First-principles data

| crystal | space group | functional | Fröhlich electron–LO-phonon coupling constant α for the conduction band | Fröhlich polaron binding energy for electrons [meV] | m_p* (large electron polaron) [mₑ] | Fröhlich hole–LO-phonon coupling constant α | binding energy of the large hole polaron [meV] | mean LO-phonon energy E_LO [meV] |
|---|---|---|---|---|---|---|---|---|
| Sr2SnO4 | #138 | r²SCAN | 2.04 | 120.4 | 0.596 | 5.05 | 312.7 | 57 |